First-principles data

crystal & space group & method & result \\
\hline
AlSe$_2$Tl & I4/mcm & r2SCAN+rVV10 & mean phonon frequency ⟨ω⟩ for Tl atoms 41 1/cm; mean phonon frequency ⟨ω⟩ for Al atoms 303 1/cm; mean phonon frequency ⟨ω⟩ for Se atoms 134 1/cm \\
BaCu$_9$Si$_4$ & I4/mcm & r2SCAN & mean phonon frequency ⟨ω⟩ for Ba atoms 119 1/cm; mean phonon frequency ⟨ω⟩ for Cu atoms 163 1/cm; mean phonon frequency ⟨ω⟩ for Si atoms 268 1/cm \\
CrGeWO6 & P42nm & r2SCAN+U & mean phonon frequency ⟨ω⟩ for Cr atoms 323 1/cm; mean phonon frequency ⟨ω⟩ for Ge atoms 274 1/cm; mean phonon frequency ⟨ω⟩ for W atoms 190 1/cm; mean phonon frequency ⟨ω⟩ for O atoms 506 1/cm \\
2H-molybdenum disulfide & - & r2SCAN+rVV10 & mean phonon frequency ⟨ω⟩ for Mo atoms 247 1/cm; mean phonon frequency ⟨ω⟩ for S atoms 321 1/cm \\
double perovskite lanthanum cobalt manganite & P2$_1$/c & r2SCAN+U & mean phonon frequency ⟨ω⟩ for La atoms 128 1/cm; mean phonon frequency ⟨ω⟩ for Co atoms 234 1/cm; mean phonon frequency ⟨ω⟩ for Mn atoms 345 1/cm; mean phonon frequency ⟨ω⟩ for O atoms 391 1/cm \\
Ba$_2$Sn & Pnma & r2SCAN & mean phonon frequency ⟨ω⟩ for Ba atoms 66 1/cm; mean phonon frequency ⟨ω⟩ for Sn atoms 80 1/cm \\
Zn3Sb2 & C2/m & r2SCAN+rVV10 & phonon band centre 122 1/cm; Debye temperature Θ$_D$ based on the mean phonon frequency ⟨ω⟩ 233 K; largest gap in the phonon spectrum 11 1/cm; zero-point vibrational energy (ZPVE) 22.6 meV per atom; isochoric specific heat capacity (298 K) 0.273 J/g·K \\
AgAlSiTe$_4$ & I-4 & r2SCAN+rVV10 & mean phonon frequency ⟨ω⟩ for Ag atoms 81 1/cm; mean phonon frequency ⟨ω⟩ for Al atoms 274 1/cm; mean phonon frequency ⟨ω⟩ for Si atoms 319 1/cm; mean phonon frequency ⟨ω⟩ for Te atoms 105 1/cm \\
GeO$_5$SrZr & C2/c & r2SCAN & mean phonon frequency ⟨ω⟩ for Sr atoms 127 1/cm; mean phonon frequency ⟨ω⟩ for Zr atoms 225 1/cm; mean phonon frequency ⟨ω⟩ for Ge atoms 300 1/cm; mean phonon frequency ⟨ω⟩ for O atoms 434 1/cm \\
CsGaO$_4$Ti & Cm & r2SCAN & mean phonon frequency ⟨ω⟩ for Cs atoms 52 1/cm; mean phonon frequency ⟨ω⟩ for Ga atoms 248 1/cm; mean phonon frequency ⟨ω⟩ for Ti atoms 388 1/cm; mean phonon frequency ⟨ω⟩ for O atoms 413 1/cm \\
HfNb$_3$O$_6$ & R-3 & r2SCAN & mean phonon frequency ⟨ω⟩ for Hf atoms 163 1/cm; mean phonon frequency ⟨ω⟩ for Nb atoms 251 1/cm; mean phonon frequency ⟨ω⟩ for O atoms 446 1/cm \\
Ir$_2$LaO$_6$ & P-31m & r2SCAN & mean phonon frequency ⟨ω⟩ for La atoms 107 1/cm; mean phonon frequency ⟨ω⟩ for Ir atoms 188 1/cm; mean phonon frequency ⟨ω⟩ for O atoms 433 1/cm \\
cubic B$_7$BrCr$_3$O$_{13}$ boracite & - & r2SCAN+U & mean phonon frequency ⟨ω⟩ for Cr atoms 224 1/cm; mean phonon frequency ⟨ω⟩ for B atoms 848 1/cm; mean phonon frequency ⟨ω⟩ for O atoms 614 1/cm; mean phonon frequency ⟨ω⟩ for Br atoms 95 1/cm \\
Pd$_4$Sc$_5$Si$_6$ & Immm & r2SCAN & mean phonon frequency ⟨ω⟩ for Sc atoms 206 1/cm; mean phonon frequency ⟨ω⟩ for Pd atoms 139 1/cm; mean phonon frequency ⟨ω⟩ for Si atoms 309 1/cm \\
CuGeLa$_3$S$_7$ & P6$_3$ & r2SCAN & mean phonon frequency ⟨ω⟩ for La atoms 109 1/cm; mean phonon frequency ⟨ω⟩ for Cu atoms 139 1/cm; mean phonon frequency ⟨ω⟩ for Ge atoms 213 1/cm; mean phonon frequency ⟨ω⟩ for S atoms 237 1/cm \\
MnO$_8$Pd$_2$Zn$_2$ & C2/m & r2SCAN & mean phonon frequency ⟨ω⟩ for Zn atoms 169 1/cm; mean phonon frequency ⟨ω⟩ for Mn atoms 328 1/cm; mean phonon frequency ⟨ω⟩ for Pd atoms 268 1/cm; mean phonon frequency ⟨ω⟩ for O atoms 474 1/cm \\
SnTeZr & P4/nmm & r2SCAN & phonon band centre 134 1/cm; Debye temperature Θ$_D$ based on the mean phonon frequency ⟨ω⟩ 256 K; largest gap in the phonon spectrum 0 1/cm; zero-point vibrational energy (ZPVE) 24.8 meV per atom; isochoric specific heat capacity (298 K) 0.214 J/g·K \\
CdCl$_4$Na$_2$ & Pbam & r2SCAN & mean phonon frequency ⟨ω⟩ for Na atoms 135 1/cm; mean phonon frequency ⟨ω⟩ for Cd atoms 99 1/cm; mean phonon frequency ⟨ω⟩ for Cl atoms 151 1/cm \\
Ag$_2$Fe$_2$O$_5$Se$_2$Sr$_3$ & I4/mmm & r2SCAN & mean phonon frequency ⟨ω⟩ for Ag atoms 87 1/cm; mean phonon frequency ⟨ω⟩ for Sr atoms 126 1/cm; mean phonon frequency ⟨ω⟩ for Fe atoms 243 1/cm; mean phonon frequency ⟨ω⟩ for O atoms 356 1/cm; mean phonon frequency ⟨ω⟩ for Se atoms 132 1/cm \\
quadruple perovskite TmCu3Fe4O12 & Im-3 & r2SCAN+U & mean phonon frequency ⟨ω⟩ for Tm atoms 69 1/cm; mean phonon frequency ⟨ω⟩ for Cu atoms 269 1/cm; mean phonon frequency ⟨ω⟩ for Fe atoms 256 1/cm; mean phonon frequency ⟨ω⟩ for O atoms 443 1/cm \\
ordered Hg$_{0.75}$Cd$_{0.25}$S & Pmn2$_1$ & r2SCAN+rVV10 & mean phonon frequency ⟨ω⟩ for Hg atoms 56 1/cm; mean phonon frequency ⟨ω⟩ for Cd atoms 98 1/cm; mean phonon frequency ⟨ω⟩ for S atoms 242 1/cm \\
ZnAlPSe & R3m & r2SCAN & mean phonon frequency ⟨ω⟩ for Zn atoms 149 1/cm; mean phonon frequency ⟨ω⟩ for Al atoms 306 1/cm; mean phonon frequency ⟨ω⟩ for P atoms 303 1/cm; mean phonon frequency ⟨ω⟩ for Se atoms 164 1/cm \\
ZrVGe & I4/mmm & r2SCAN & mean phonon frequency ⟨ω⟩ for Zr atoms 178 1/cm; mean phonon frequency ⟨ω⟩ for V atoms 220 1/cm; mean phonon frequency ⟨ω⟩ for Ge atoms 200 1/cm \\
Ba$_2$Cu$_2$S$_5$Zr & C2/m & r2SCAN & mean phonon frequency ⟨ω⟩ for Ba atoms 86 1/cm; mean phonon frequency ⟨ω⟩ for Cu atoms 121 1/cm; mean phonon frequency ⟨ω⟩ for Zr atoms 138 1/cm; mean phonon frequency ⟨ω⟩ for S atoms 234 1/cm \\
B4C & Cm & r2SCAN & mean phonon frequency ⟨ω⟩ for B atoms 740 1/cm; mean phonon frequency ⟨ω⟩ for C atoms 792 1/cm \\
Bi$_2$CoO$_6$Zn & R3 & r2SCAN+U & mean phonon frequency ⟨ω⟩ for Bi atoms 106 1/cm; mean phonon frequency ⟨ω⟩ for Zn atoms 173 1/cm; mean phonon frequency ⟨ω⟩ for Co atoms 323 1/cm; mean phonon frequency ⟨ω⟩ for O atoms 387 1/cm \\
Ruddlesden-Popper Sr3Fe2O6 & I4/mmm & r2SCAN+U & mean phonon frequency ⟨ω⟩ for Sr atoms 141 1/cm; mean phonon frequency ⟨ω⟩ for Fe atoms 272 1/cm; mean phonon frequency ⟨ω⟩ for O atoms 368 1/cm \\
SnYZn & P6$_3$/mmc & r2SCAN & mean phonon frequency ⟨ω⟩ for Y atoms 131 1/cm; mean phonon frequency ⟨ω⟩ for Zn atoms 144 1/cm; mean phonon frequency ⟨ω⟩ for Sn atoms 123 1/cm \\
CuSn$_3$Zr$_5$ & P6$_3$/mcm & r2SCAN & mean phonon frequency ⟨ω⟩ for Zr atoms 150 1/cm; mean phonon frequency ⟨ω⟩ for Cu atoms 122 1/cm; mean phonon frequency ⟨ω⟩ for Sn atoms 133 1/cm \\
Br$_5$Pr$_2$ & P2$_1$/m & r2SCAN+rVV10 & mean phonon frequency ⟨ω⟩ for Pr atoms 109 1/cm; mean phonon frequency ⟨ω⟩ for Br atoms 112 1/cm \\
ScZn12 & I4/mmm & r2SCAN & mean phonon frequency ⟨ω⟩ for Sc atoms 164 1/cm; mean phonon frequency ⟨ω⟩ for Zn atoms 139 1/cm \\
cubic perovskite CsF$_3$Hg & - & r2SCAN & mean phonon frequency ⟨ω⟩ for Cs atoms 59 1/cm; mean phonon frequency ⟨ω⟩ for Hg atoms 99 1/cm; mean phonon frequency ⟨ω⟩ for F atoms 177 1/cm \\